First-principles data

Task: estimate the r²SCAN result for tetragonal ZrPd2Cu (I4/mmm, no. 139).
Answer: crystal density 9.85 g/cm³, E_compound − E_competing phases 24 meV/atom, E_coh 5.06 eV per atom and N(E_F) 0.39 per eV per atom

Task: estimate the rev-vdW-DF2 result for Rh7Pt2 (C2/m).
Answer: crystal density 14.47 g/cm³, E_compound − E_competing phases 0 meV/atom and N(E_F) 1.43 per eV per atom

Task: estimate the r²SCAN result for tetragonal La5AsS4 (I4/mmm, no. 139).
Answer: crystal density 5.65 g/cm³, E_compound − E_competing phases 8 meV/atom, E_coh 5.75 eV per atom and N(E_F) 0.47 per eV per atom

Task: estimate the r²SCAN result for SrBe13 (Fm-3c).
Answer: crystal density 2.41 g/cm³, E_compound − E_competing phases -55 meV/atom, E_coh 3.71 eV per atom and N(E_F) 0.11 per eV per atom
Experimentally, it has a density of 2.378 g/cm³ (X-ray density).

Task: estimate the HSE result for honeycomb layered Na3Co2SbO6.
Answer: crystal density 5.04 g/cm³ and E_compound − E_competing phases -36 meV/atom

Task: estimate the r²SCAN result for Ga3Te2S2 (C2/m).
Answer: crystal density 5.54 g/cm³, E_compound − E_competing phases 273 meV/atom, E_coh 3.05 eV per atom and N(E_F) 0.26 per eV per atom

Task: estimate the r2SCAN+rVV10 result for orthorhombic LaPrS3 (Pnma, no. 62).
Answer: crystal density 5.08 g/cm³ and E_compound − E_competing phases -5 meV/atom

Q: What does r²SCAN give for Hf5Ge3 (P63/mcm)?
A: The crystal density is 12.20 g/cm³, the E_compound − E_competing phases is 7 meV/atom, the E_coh is 6.22 eV per atom and the N(E_F) is 0.37 per eV per atom.

Task: estimate the r²SCAN result for La2Au3Al4Ge (P4mm).
Answer: crystal density 8.39 g/cm³, E_compound − E_competing phases -4 meV/atom, E_coh 4.43 eV per atom and N(E_F) 0.38 per eV per atom

Q: What does r²SCAN give for orthorhombic Sr3Zn8 (Immm, no. 71)?
A: The crystal density is 5.20 g/cm³, the E_compound − E_competing phases is 6 meV/atom, the E_coh is 1.80 eV per atom and the N(E_F) is 0.61 per eV per atom.

Task: estimate the r²SCAN result for NiAsO3 (P1).
Answer: crystal density 5.09 g/cm³, E_compound − E_competing phases 54 meV/atom and E_coh 4.46 eV per atom

Task: estimate the r²SCAN result for Ti6RhGa5 (Immm).
Answer: crystal density 6.63 g/cm³, E_compound − E_competing phases 24 meV/atom, E_coh 4.54 eV per atom and N(E_F) 0.58 per eV per atom

Q: What does r²SCAN give for α-SrSiO3 (C2/c)?
A: The crystal density is 3.65 g/cm³, the E_compound − E_competing phases is -57 meV/atom and the E_coh is 6.25 eV per atom.
When it is measured, the density is 3.65 g/cm³ (monoclinic).

Q: What does r²SCAN give for BaPo (Fm-3m)?
A: The crystal density is 6.16 g/cm³, the E_compound − E_competing phases is -282 meV/atom and the E_coh is 3.99 eV per atom.
Experimentally, BaPo (Fm-3m) has a density of 6.3 g/cm³ (halite type).

Task: estimate the r²SCAN result for rhombohedral Sr2Hf7O16 (R-3, no. 148).
Answer: crystal density 8.92 g/cm³, E_compound − E_competing phases 4 meV/atom and E_coh 7.48 eV per atom

Task: estimate the r²SCAN result for rhombohedral TaBSe (R-3m, no. 166).
Answer: crystal density 9.62 g/cm³, E_compound − E_competing phases -25 meV/atom, E_coh 6.43 eV per atom and N(E_F) 0.16 per eV per atom

Task: estimate the r2SCAN+rVV10 result for orthorhombic CoTaTe5 (Cmcm, no. 63).
Answer: crystal density 8.01 g/cm³, E_compound − E_competing phases 25 meV/atom, E_coh 3.95 eV per atom and N(E_F) 0.40 per eV per atom

Q: What does r²SCAN give for Sn5Te6 (R-3m)?
A: The crystal density is 6.27 g/cm³, the E_compound − E_competing phases is -1 meV/atom, the E_coh is 2.97 eV per atom and the N(E_F) is 0.44 per eV per atom.

Q: What does r²SCAN give for hexagonal pentatantalum trisilicide?
A: The crystal density is 12.92 g/cm³, the E_compound − E_competing phases is 122 meV/atom, the E_coh is 7.23 eV per atom and the N(E_F) is 0.64 per eV per atom.
Measurements on it find a density of 13060 kg/m³ (hexagonal).

Q: What does r²SCAN give for tetragonal Na3In2Sn (I41/amd, no. 141)?
A: The crystal density is 4.53 g/cm³, the E_compound − E_competing phases is 64 meV/atom, the E_coh is 2.08 eV per atom and the N(E_F) is 0.43 per eV per atom.

Q: What does r²SCAN give for tetragonal Fe4Co5 (I4/mmm, no. 139)?
A: The crystal density is 8.42 g/cm³, the E_compound − E_competing phases is -2 meV/atom, the E_coh is 4.90 eV per atom and the N(E_F) is 0.33 per eV per atom.

Q: What does GGA-PBEsol give for tetragonal CaNi2Ge2 (I4/mmm, no. 139)?
A: The crystal density is 6.25 g/cm³, the E_compound − E_competing phases is -38 meV/atom and the N(E_F) is 0.61 per eV per atom.

Task: estimate the r2SCAN+rVV10 result for Li3Ir2In3 (R3m).
Answer: crystal density 9.62 g/cm³, E_compound − E_competing phases -3 meV/atom, E_coh 3.84 eV per atom and N(E_F) 0.35 per eV per atom

Q: What does r²SCAN give for Pd3CuGa4 (R3)?
A: The crystal density is 9.49 g/cm³, the E_compound − E_competing phases is 6 meV/atom, the E_coh is 3.96 eV per atom and the N(E_F) is 0.17 per eV per atom.

Q: What does r2SCAN+U give for Mg2Ni3O8 (R-3m)?
A: The crystal density is 4.35 g/cm³ and the E_compound − E_competing phases is 45 meV/atom.

Q: What does r²SCAN give for tetragonal Zn5TeSe4 (I-4m2, no. 119)?
A: The crystal density is 5.37 g/cm³, the E_compound − E_competing phases is 15 meV/atom and the E_coh is 2.75 eV per atom.

Task: estimate the r²SCAN result for orthorhombic BaCeO3 (barium cerium oxide) (Pnma, no. 62).
Answer: crystal density 6.30 g/cm³, E_compound − E_competing phases -39 meV/atom and E_coh 6.33 eV per atom
As measured, BaCeO3 (Pnma) has a density of 6.355 g/cm³ (perovskite type, X-ray cell volume).

Task: estimate the r²SCAN result for monoclinic Hf2Zr2N3 (C2/m, no. 12).
Answer: crystal density 10.19 g/cm³, E_compound − E_competing phases 31 meV/atom, E_coh 7.18 eV per atom and N(E_F) 0.35 per eV per atom

Task: estimate the r²SCAN result for hexagonal Hf9Mo4Co (P63/mmc, no. 194).
Answer: crystal density 12.48 g/cm³, E_compound − E_competing phases -18 meV/atom, E_coh 6.18 eV per atom and N(E_F) 0.87 per eV per atom

Q: What does r²SCAN give for hexagonal YSiB (P-6m2, no. 187)?
A: The crystal density is 4.69 g/cm³, the E_compound − E_competing phases is 27 meV/atom, the E_coh is 5.71 eV per atom and the N(E_F) is 0.16 per eV per atom.

Task: estimate the r²SCAN result for orthorhombic Gd2MgO4 (Pnma, no. 62).
Answer: crystal density 7.16 g/cm³, E_compound − E_competing phases 223 meV/atom and E_coh 6.30 eV per atom

Q: What does HSE give for Y3GaS2 (Immm)?
A: The crystal density is 4.91 g/cm³ and the E_compound − E_competing phases is 14 meV/atom.